DFT results

## alpha-alumina, (H_i–F_O) defect complex, charge -2, C1 symmetry, local vibrational mode: the 3rd highest of 3, a bend or wag of H across its bonds to Al and Al
r2SCAN meta-GGA results
kinetic energy distribution (KED) fraction for the H atom in the defect: 0.79
vibration angle of the defect's H atom with respect to the c-axis: 89 deg

## 4H-silicon carbide, (C_i–P_Si) defect complex, 4H polytype, charge 0, Cs symmetry, local vibrational mode: the highest of 4, mainly a stretch of C-C
r2SCAN meta-GGA results
kinetic energy distribution (KED) fraction for the C atom in the defect: 0.61
modal kinetic energy fraction (one C at 1.40 Å from the defect C): 0.36
kinetic energy distribution (KED) fraction for the P atom in the defect: 0.02
vibration angle of the defect's C atom with respect to the c-axis: 58 deg

## cubic yttrium oxide, (N_O–Ge_Y) defect complex, charge +4, C1 symmetry, local vibrational mode: the 3rd highest of 4 found about its light atoms
r2SCAN meta-GGA results
squared amplitude of the normalized mass-weighted eigenvector on a nearby O atom (larger value of 2 such atoms): 0.36
kinetic energy distribution (KED) fraction for the N atom in the defect: 0.21
normalized kinetic energy distribution (KED) weight in the mode for a neighboring O atom 1.45 Å away from the defect's N: 0.14
mode kinetic energy fraction on the smaller contributor of 2 nearby O atoms: 0.10
kinetic energy distribution (KED) fraction for one germanium atom 1.89 Å from the defect's nitrogen: 0.09
normalized kinetic energy distribution (KED) weight in the mode for a neighboring O atom 1.48 Å away from the defect's N: 0.04

## bixbyite indium oxide [Ia-3, No. 206], (Si_In–N_O) defect complex, charge 0, C1 symmetry, local vibrational mode: the highest of 7 found about its light atoms, shared by the defect's Si and N
r2SCAN meta-GGA results
remark: the structure may be metastable in r2SCAN
kinetic energy distribution (KED) fraction for the N atom in the defect: 0.76
kinetic energy distribution (KED) fraction for the Si atom in the defect: 0.20
angle of the mode eigenvector to a ⟨111⟩ axis at the defect's nitrogen atom: 4 deg

## silicon-I, N_i, charge 0, Cs symmetry, local vibrational mode: the 4th highest of 4, mostly of atoms other than the defect's N
r2SCAN meta-GGA results
kinetic energy distribution (KED) fraction for one silicon atom 1.76 Å from the defect's nitrogen: 0.17
kinetic energy distribution (KED) fraction for one silicon atom 1.78 Å from the defect's nitrogen: 0.12
kinetic energy distribution (KED) fraction for one silicon atom 1.73 Å from the defect's nitrogen: 0.05

## rhombohedral lanthanum aluminate, H_i, charge +1, C1 symmetry, local vibrational mode: the 3rd highest of 3, a bend or wag of H across its bond to O
r2SCAN meta-GGA results
kinetic energy distribution (KED) fraction for the H atom in the defect: 0.87
normalized kinetic energy distribution (KED) weight in the mode for a neighboring O atom 0.98 Å away from the defect's H: 0.02
vibration angle of the defect's H atom with respect to the c-axis: 67 deg

## monoclinic HZO [Pc, No. 7], (H_i–H_i) defect complex, polar orthorhombic phase, Hf and Zr in alternate (001) planes, charge 0, C1 symmetry, local vibrational mode: the 2nd highest of 4, a rattling of H2 mixed with its rotation, which is far from harmonic
r2SCAN meta-GGA results
fraction of the mode's kinetic energy on the other of the two defect H atoms: 0.83
fraction of the mode's kinetic energy on one of the two H atoms of the defect: 0.14

## m-hafnium oxide, (Sn_Hf–N_O) defect complex, charge +4, at a 3-fold site of O, C1 symmetry, local vibrational mode: the highest of 2
r2SCAN meta-GGA results
kinetic energy distribution (KED) fraction for the N atom in the defect: 0.58
normalized kinetic energy distribution (KED) weight in the mode for a neighboring O atom 1.35 Å away from the defect's N: 0.29
normalized kinetic energy distribution (KED) weight in the mode for a neighboring O atom 1.38 Å away from the defect's N: 0.12